Computed values

Crystal; Space group; System; Functional; Remark; Result
olivine dicobalt silicate; -; (100) surface, outermost layer Co, subsurface 2 O, from the bulk band edges; r2SCAN+U; -; ionization energy 5.47 eV
CuCa2F8; C2/m; (110) surface, outermost layer F, subsurface F and Ca, from the bulk band edges; HSE06 hybrid DFT; The electron affinity lies outside the usual range, so it may be wrong; ionization energy 9.55 eV
polar orthorhombic hafnium(IV) oxide; Pca21; (Ta_{Hf}–Sr_{Hf}) defect complex; r2SCAN meta-GGA; some electrons of Sr_Hf–Ta_Hf(-4) may be the host's own; metastable transition level above valence band (-3/-4) 4.51 eV
beta-stannous selenide; -; -; r2SCAN+rVV10; -; nearest neighbours (Sn–Se) 2.70 Å
ZrGe2F8; C2/m; -; HSE06 hybrid DFT; -; calculated layer band gap 5.98 eV
Zr5S8; R-3m; (10-11) surface, outermost layer half a plane of S, subsurface 2 Zr and, on the other side, outermost layer half a plane of S, subsurface 3 Zr; r2SCAN meta-GGA; -; "mean surface energy 0.83 J/m²; mean tensile surface stress averaged over directions 1.2 N/m"
ErBi2O4Cl; P4/mmm; Sn on Bi's site; HSE06 hybrid DFT; 4f levels left out; "transition level above valence band (+1/0) 1.29 eV; transition level below conduction band (+1/0) 1.16 eV; transition level above valence band (0/-1) 1.72 eV; transition level below conduction band (0/-1) 0.73 eV"
silicon sesquitelluride; P-31m; -; r2SCAN+rVV10; -; "layer thickness between outermost nuclei 3.63 Å; layer strain when freed -0.2 %; layer spacing in the crystal 7.11 Å; shortest contact between layers 3.97 Å"
SnAg2Se3; Imm2; point defect Se_{Sn}, growth conditions giving the lowest defect formation energy; r2SCAN+rVV10 with HSE06 band edges; -; formation energy with Fermi level in mid gap 0.90 eV
CuSrTeF; P4/nmm; point defect F_{Te}; r2SCAN with HSE06 band edges; -; "unpaired electrons (charge +1) 0.00; unpaired electrons (charge -1) 0.00; unpaired electrons (charge -2) 1; unpaired electrons (charge -3) 0.00"
GaYS3; Ama2; point defect Ga_{i}; r2SCAN+rVV10 with HSE06 band edges; further charges may be stable; "transition level above valence band (+3/+1) 0.79 eV; transition level below conduction band (+3/+1) 2.06 eV"
MgBi2Se4; R-3m; point defect Pb_{Bi}, growth conditions giving the lowest defect formation energy; r2SCAN+rVV10 with HSE06 band edges; -; formation energy with Fermi level in mid gap -0.01 eV
Al10ZnO16; R3m; point defect V_{O}, site 9b, x/a = 0.19, y/b = 0.81, z/c = 0.02; HSE06 hybrid DFT; further charges may be stable; "transition level above valence band (+2/+1) 3.05 eV; transition level below conduction band (+2/+1) 3.36 eV; transition level above valence band (+1/0) 3.36 eV; transition level below conduction band (+1/0) 3.05 eV"
MoIn2O6; P42/mnm; point defect Sn_{In}; r2SCAN with HSE06 band edges; "further charges may be stable; Its formation energy is below zero at every Fermi level, so either the crystal takes up this defect in bulk, or a competing phase that would limit it isn't listed"; emission width at 300 K (hole capture at charge 0) 0.52 eV
SbBiSe3; Pnma; random alloy; r2SCAN+rVV10; -; volume 28.2 Å³/atom
SnZn2SiP4; I-4; point defect V_{Sn}; r2SCAN with HSE06 band edges; further charges may be stable; "unpaired electrons (charge +2) 0.00; unpaired electrons (charge +1) 1; unpaired electrons (charge 0) 0.00; unpaired electrons (charge -3) 1; unpaired electrons (charge -4) 0.00"
NpPd3; Pm-3m; (110) surface, ending in half a plane of Pd over NpPd; r2SCAN meta-GGA; -; tensile surface stress averaged over directions 1.9 N/m
ZnSnP14; Pnma; Si on P's site, site 8d at 0.02 0.58 0.85, in the growth that favours it most; r2SCAN with HSE06 band edges; -; "formation energy with Fermi level at valence band top (charge +1) 1.11 eV; formation energy with Fermi level at valence band top (charge 0) 1.42 eV; formation energy with Fermi level at valence band top (charge -1) 2.01 eV"
Al2SrSb2O7; R32; point defect Sb_{Al}, growth conditions giving the lowest defect formation energy; r2SCAN with HSE06 band edges; further charges may be stable; formation energy with Fermi level in mid gap 1.20 eV
WBaTeO5F2; P21/c; point defect V_{Te}; r2SCAN with HSE06 band edges; further charges may be stable; "zero phonon line (electron capture at charge -3) 1.68 eV; relaxation energy (electron capture at charge -3) 1.06 eV; mean phonon energy (electron capture at charge -3) 52 meV; lower bound on the Huang Rhys factor (electron capture at charge -3) 20.3; classical barrier to nonradiative capture (electron capture at charge -3) 0.09 eV"
niobium(III) nitride; Fm-3m; dilute Au solute; r2SCAN meta-GGA; "it replaces N; with a chemical potential of -1.78 eV for the replaced atom"; heat of solution from its element 4.31 eV
DyP5; P21/m; (10-2) surface, outermost layer half a plane of P, subsurface DyP2; r2SCAN meta-GGA; 4f levels left out; "filled surface states above valence top 0.27 eV; tensile surface stress averaged over directions 0.2 N/m"
Co3Si; P63/mmc; (10-10) surface, ending in CoSi over 2 Co; r2SCAN meta-GGA; -; work function 4.73 eV
Hf6CN2; P-31m; -; r2SCAN meta-GGA; -; volume 15.8 Å³/atom
VAg6F12; R-3; (10-11) surface, outermost layer AgF2, subsurface Ag, from the bulk band edges; r2SCAN meta-GGA; -; ionization energy 6.29 eV
ordered Hf0.5Zr0.5O2; Pc; (La_{Hf}–F_{O}) defect complex, ordered alloy; HSE06 hybrid DFT; -; "binding energy (positive if they attract) (F_O(+1) + La_Hf(0) → F_O–La_Hf(+1)) 0.19 eV; binding energy (positive if they attract) (F_O(+1) + La_Hf(-1) → F_O–La_Hf(0)) 0.34 eV; binding energy (positive if they attract) (F_O(0) + La_Hf(-1) → F_O–La_Hf(-1)) 0.34 eV; binding energy (positive if they attract) (F_O(-1) + La_Hf(-1) → F_O–La_Hf(-2)) 0.40 eV"
Ta4SiC2; Cmcm; (001) surface, outermost layer half a plane of TaSi, subsurface Ta; r2SCAN meta-GGA; -; work function 4.17 eV
CoP2; P21/c; O on P's site, site 4e at 0.34 0.63 0.13; r2SCAN with HSE06 band edges; -; "transition level above valence band (+1/0) 0.54 eV; transition level below conduction band (+1/0) 0.23 eV"
RhPSe; P213; point defect V_{P}; r2SCAN with HSE06 band edges; further charges may be stable; "zero phonon line (electron capture at charge +1) 1.00 eV; relaxation energy (electron capture at charge +1) 0.06 eV; emission peak if radiative (electron capture at charge +1) 0.95 eV; emission width at 300 K (electron capture at charge +1) 0.13 eV"
Co4Fe3Mn; Im-3m; neutral point defect V_{Co}, Co-rich growth conditions; r2SCAN meta-GGA; -; defect formation energy 2.27 eV
VZnSF5; P-1; (100) surface, outermost layer half a plane of F, subsurface half a plane of F, half a plane of V, half a plane of F, F, half a plane of F and S; r2SCAN meta-GGA; -; tensile surface stress averaged over directions 0.2 N/m
MoSc2O6; P42/mnm; (100) surface, outermost layer O, subsurface 2 O; r2SCAN meta-GGA; -; outer atoms move out from slab middle (O) 0.03 Å